DFT results

[DFT-HSE06] 4H-SiC [P63mc], Co on Si's site, 4H polytype, hexagonal (h) Si site, charge -2, 3 unpaired electrons (remark: from a small supercell, whose images affect the defect strongly): on-site IFC of Co (softest axis) = 15.4 eV/Å², Co self-force constant in the principal direction of intermediate stiffness = 15.7 eV/Å², Co self-force constant along the stiffest principal axis = 15.7 eV/Å²
[DFT-r2SCAN] W [Im3̄m, cubic], (112) CTB, ε∥ = +2% (biaxial, in-plane, tension positive) (remark: rough): expansion normal to the fault plane = 0.09 angstrom
[r²SCAN ΔSCF] amorphous InGaZnO4 (cooled at 270 K/ps), In atom (with a share of the trapped electrons; neighbours O at 2.12, 2.19, 2.27, 2.34 and 2.37 Å; nearest metal Ga at 2.76 Å; 2.04 Å from the defect) at an O vacancy (charge 0; the missing O was bonded to 2 In and 1 Ga; nearest metals Ga at 1.1 Å, In at 2.0 Å, In at 3.0 Å, Zn at 3.2 Å and In at 3.6 Å) (remark: not checked against measurements; a learned potential made the glass; includes a lasting rearrangement of the glass): EB(In 3d) − ⟨EB(In 3d, defect-free film)⟩ = -0.20 eV
[a mean-field microkinetic model on optB88-vdW//rev-vdW-DF2 (worse than guessing on published processes)] thermal ALD of Ru on Ru(0001) using Ru(CH₂CHCH₂)₂(COD) followed by NH₃, doses: 10 Pa for 2 s then 100 Pa for 10 s, with 5 s purges, cod: 1,5-cyclooctadiene (remark: this model missed its lab check; the model has no sink for the precursor's carbon, so any that stays limits growth; no growth of Ru, with solid C favoured; that may be false, as this functional puts deposition too far uphill): net number of Ru atoms deposited per unit area per cycle at 100 °C = 0.00 atoms/nm², net number of Ru atoms deposited per unit area per cycle at 200 °C = 0.00 atoms/nm², net number of Ru atoms deposited per unit area per cycle at 300 °C = 0.00 atoms/nm²
[DFT-r2SCAN] amorphous In-Zn mixed oxide with a molar In-to-Zn ratio of 1:3, Zn atom (bonded to 4 O; 3.54 Å from the defect) at an O vacancy holding two H (charge +2; as one H on metal and a hydroxyl; the missing O was bonded to 1 In and 3 Zn; nearest metals Zn at 1.9 Å, Zn at 1.9 Å, In at 2.4 Å, Zn at 2.5 Å and Zn at 3.0 Å) (remark: not checked against measurements; a learned potential made the glass; without the cell's charged background, about 0.2 eV higher per unit of positive charge; with the core hole its sign may differ): Zn 1s binding energy shift in the initial-state approximation, relative to the Zn mean in the pristine film = -0.21 eV, initial-state chemical shift of the Zn 1s XPS binding energy from the same atom's defect-free value = 0.01 eV
[DFT-r2SCAN] Si at the Σ3 (112)[1-10] symmetric tilt grain boundary in fcc Al, substituting for Al, 5.12 solute atoms per nm² (remark: the solute changed the boundary's structure): minimum Si-Al internuclear distance = 2.61 angstrom, closest Si-Si approach = 2.82 angstrom, normal expansion relative to the clean grain boundary = -0.49 angstrom
[r²SCAN + Boltzmann transport with a constant mean free path] Al₉Ir₂ [P2₁/c, monoclinic], r2SCAN-optimized geometry with lattice parameters a < b < c (remark: not checked against measurements): transverse orbital magnetoresistance Δρ/ρ at Bλ = 100 T nm (averaged over three axes) = 2.6 %, transverse orbital magnetoresistance Δρ/ρ at Bλ = 1000 T nm (averaged over three axes) = 57 %, longitudinal orbital MR ratio [ρ(B) − ρ(0)]/ρ(0) at Bℓ = 100 T nm, three-axis mean = 1.3 %, longitudinal orbital MR ratio [ρ(B) − ρ(0)]/ρ(0) at Bℓ = 1000 T nm, three-axis mean = 25 %
[ωB97M-V//ωB97X-D3(BJ)] gaseous Hf(NCO)3⁻, anion of: tris(isocyanato)hafnium: ground state multiplicity M = 1
[rev-vdW-DF2//r²SCAN+rVV10] bare Cu(111), tetrakis(dimethylamido)hafnium adsorbed on a full inhibitor layer of 1,2,4-triazole (bound by triazole → C2H2N3* + ½ H2; 5.4 per nm²), 1.48 nm² cell (remark: not checked against measurements): molecular adsorption energy (negative if bound) = -1.78 eV
[DFT-r2SCAN] additional iridium atom in the amorphous SiO₂ matrix, charge state q = +2, lowest-energy site per supercell, averaged over supercells (remark: this method missed its lab check; a learned potential made the glass): nearest-neighbor distance of Ir = 1.99 angstrom
[r²SCAN with HSE06 band edges] ferroelectric orthorhombic HfO₂, Ar interstitial (Arᵢ) (remark: the carriers may be the host's own; a lower state may be missing; the guest may have taken a host atom's site): zero-phonon line for electron capture in charge state +2 = 4.25 eV, Franck–Condon shift for electron capture at charge +2 = 3.48 eV
[r²SCAN+rVV10] PbTiO₃ in its perovskite form, epitaxial (001) film, in-plane biaxial strain of +1%, orthorhombic Amm2, pseudocubic a ≤ b (remark: not checked against measurements): mean Ti polar displacement along the a axis = 0.200 angstrom, mean Ti polar displacement along the b axis = 0.200 angstrom, average polar shift of Ti in the c direction = 0.000 angstrom
[DFT-PBEsol] khatyrkite (Al₂Cu), Al-on-Cu antisite (Al_Cu) (remark: not checked against measurements): ΔE^f (hydrostatic, ΔV/V0 = -1.5%) = 81 meV, ΔE^f (hydrostatic, ΔV/V0 = +1.5%) = -79 meV, strain-induced change in formation energy, (001) biaxial strain of -2% = 171 meV, strain-induced change in formation energy, (001) biaxial strain of +2% = -111 meV, ΔE^f (σ ∥ [100], ε = -1%) = 22 meV, ΔE^f (σ ∥ [100], ε = +1%) = -16 meV
[ωB97X-D3(BJ)] gaseous Hf(vinyl)4⁻, doublet, anion of: tetravinylhafnium: zero-point energy correction = 4.358 eV
[DFT-r2SCAN] amorphous In-Ga-Zn oxide (In:Ga:Zn = 3:1:1), In atom (bonded to 5 O; 2.68 Å from the defect) at an O vacancy holding two H (charge +2; as one H on metal and a hydroxyl; the missing O was bonded to 2 In and 2 Zn; nearest metals In at 2.0 Å, Zn at 2.2 Å, In at 2.4 Å, Zn at 2.7 Å and Zn at 3.1 Å) (remark: such values missed their lab check, which had only other elements; a learned potential made the glass): quadrupole coupling constant C_Q of ¹¹⁵In = 240 MHz, asymmetry parameter η of the electric field gradient tensor = 0.82
[r²SCAN+rVV10] adsorbed Sn atom on suspended monolayer SnS with the puckered, black-phosphorus-like structure (remark: such values missed their lab check): (+2/+1) charge transition level above the VBM = 0.55 eV, (+2/+1) charge transition level below the CBM = 1.31 eV, ε(+2/+1) − E_vac = -4.40 eV, (+1/0) charge transition level above the VBM = 0.86 eV, (+1/0) charge transition level below the CBM = 1.01 eV, ε(+1/0) − E_vac = -4.09 eV